Crystal & Symmetry & Functional & Calculated offset of the absorption onset above the band gap [eV] & Photon energy hν at the 10 per micron onset of direct absorption [eV] & Direct absorption coefficient at 589 nm [per μm] & Ideal solar cell efficiency for a 0.5 μm thick absorber with direct absorption only [%] \\
\hline
Cd3In2S6 & R3 & r2SCAN+rVV10 shifted to the HSE06 gap & 0.06 & 3.80 & 0.00 & 15.3 \\
LiCmTe$_{2}$ & R$\bar{3}$m & r2SCAN+rVV10 shifted to the HSE06 gap & 0.39 & 2.60 & 2.3 & 18.3 \\